DFT results

A (0 0 1)-oriented surface of Ca(HSO₄)₂ (P-1) was studied in r²SCAN+rVV10, where its E_surf equals 0.25 J/m².

Within r²SCAN+rVV10, LaC6 (P63/mmc) is found to have a ΔE_f of -0.16 eV atom⁻¹.